DFT (r2SCAN) run on Ag3VO4 (space group C2/c), -1.5% biaxial strain in the (001) plane finished: hole conductivity effective mass (directional harmonic mean) = 1.239 mₑ, energy difference ΔE with respect to the unstrained lattice = 1.197 meV/atom, average in-plane stress (tensile positive) = -0.901 GPa
DFT (PBE) run on AgBiCl4, sheet, +2% uniaxial strain along a shortest lattice vector (remark: doubtful) finished: hole conductivity effective mass (directional harmonic mean) = 1.668 mₑ